Computed values

Crystal & System & Functional & Remark & Result \\
\hline
unsupported 6-cation-layer HfO2 (100) slab cleaved from the monoclinic P21/c phase & HF coverage of 2 per 27 Å² on each side & r²SCAN+rVV10 & not checked against measurements & mean bond length of F bound to 1 cation (at the surface) 1.93 Å; mean Bader charge of F bound to 1 cation (at the surface) -0.71 e; mean bond length of O bound to 4 cations (at the surface) 2.17 Å; mean Bader charge of O bound to 4 cations (at the surface) -1.34 e; mean bond length of OH bound to 2 cations (at the surface) 2.12 Å; mean Bader charge of OH bound to 2 cations (at the surface) -0.64 e \\
unsupported 8-cation-layer slab model of the (110) surface of cubic fluorite CeO2 (Fm-3m) & 2 F in place of one O, substitution density 2 per 42 Å² on each surface & r²SCAN+rVV10 & not checked against measurements & mean bond length of F bound to 1 cation (at the surface) 2.02 Å; mean Bader charge of F bound to 1 cation (at the surface) -0.61 e; mean bond length of F bound to 3 cations (at the surface) 2.43 Å; mean Bader charge of F bound to 3 cations (at the surface) -0.76 e; mean bond length of O bound to 3 cations (at the surface) 2.23 Å; mean Bader charge of O bound to 3 cations (at the surface) -1.11 e \\
free-standing (111) slab of polar orthorhombic (Pca21) ZrO2 with 5 cation layers & polar axis ∥ c, surface O-to-F exchange (2 F per O) at a coverage of 1 exchanged O per 46 Å² on each face & r²SCAN+rVV10 & not checked against measurements; it may have no barrier to the lower form; only metastable & mean bond length of F bound to 1 cation (at the polarization's negative face) 1.90 Å; mean Bader charge of F bound to 1 cation (at the polarization's negative face) -0.68 e; mean bond length of F bound to 2 cations (at the polarization's negative face) 2.20 Å; mean Bader charge of F bound to 2 cations (at the polarization's negative face) -0.78 e; mean bond length of O bound to 2 cations (at the polarization's negative face) 2.00 Å; mean Bader charge of O bound to 2 cations (at the polarization's negative face) -1.26 e \\
substrate-free Hf0.5Zr0.5O2 film 8 cation layers thick, cut parallel to the (101) plane of the tetragonal P42/nmc crystal & indices based on a 3.6 × 3.6 × 5.2 Å unit cell, alternating Hf/Zr layers, 4 substitution(s) of 2 F for one O per 45 Å² on each side & r²SCAN+rVV10 & not checked against measurements; the film left that phase as it relaxed, and what it became depends on the search & mean bond length of F bound to 1 cation (at the face with the lower vacuum level) 1.88 Å; mean Bader charge of F bound to 1 cation (at the face with the lower vacuum level) -0.65 e; mean bond length of F bound to 2 cations (at the face with the lower vacuum level) 2.14 Å; mean Bader charge of F bound to 2 cations (at the face with the lower vacuum level) -0.75 e; mean bond length of F bound to 3 cations (at the face with the lower vacuum level) 2.26 Å; mean Bader charge of F bound to 3 cations (at the face with the lower vacuum level) -0.80 e \\
a free-standing (0001) film of 10 cation layers cut from wurtzite (P63mc) AlN & 2×2 cell, with 3 × (F⁻ added on the positive face and H⁺ added on the negative face) per 33 Å² cell & r²SCAN+rVV10 & not checked against measurements & mean bond length of F bound to 1 cation (at the polarization's positive face) 1.66 Å; mean Bader charge of F bound to 1 cation (at the polarization's positive face) -0.86 e; mean bond length of F bound to 2 cations (at the polarization's positive face) 1.91 Å; mean Bader charge of F bound to 2 cations (at the polarization's positive face) -0.89 e; mean bond length of N bound to 4 cations (at the polarization's positive face) 1.90 Å; mean Bader charge of N bound to 4 cations (at the polarization's positive face) -2.39 e \\
unsupported (10-10) slab of corundum-type α-Al2O3 (space group R-3c) containing 12 cation layers & indices based on a 4.8 × 4.8 × 13.0 Å unit cell, F substituted for 3 O per 62 Å² on each face, 2 F per O removed & r²SCAN+rVV10 & not checked against measurements & mean bond length of F bound to 1 cation (at the surface) 1.66 Å; mean Bader charge of F bound to 1 cation (at the surface) -0.85 e; mean bond length of F bound to 2 cations (at the surface) 1.84 Å; mean Bader charge of F bound to 2 cations (at the surface) -0.87 e; mean bond length of O bound to 3 cations (at the surface) 1.82 Å; mean Bader charge of O bound to 3 cations (at the surface) -1.63 e \\
unsupported (0001) slab of corundum-type α-Ga2O3 (space group R-3c) containing 6 cation layers & 1 adsorbed HF per face per 22 Å² surface unit cell, indices based on a 5.0 × 5.0 × 13.4 Å unit cell & r²SCAN+rVV10 & not checked against measurements & mean bond length of F bound to 1 cation (at the surface) 1.75 Å; mean Bader charge of F bound to 1 cation (at the surface) -0.72 e; mean bond length of O bound to 3 cations (at the surface) 1.89 Å; mean Bader charge of O bound to 3 cations (at the surface) -1.29 e; mean bond length of OH bound to 3 cations (at the surface) 2.04 Å; mean Bader charge of OH bound to 3 cations (at the surface) -0.64 e \\